Simulation summary

r²SCAN predicts that P solute at the Σ5(001) twist GB in bcc Mo (solute coverage of 1.01 nm⁻²) (remark: this method missed its lab check) has a solute segregation energy from its most stable site in bulk Mo to the most favourable segregation site (negative for exothermic segregation) of -1.78 eV.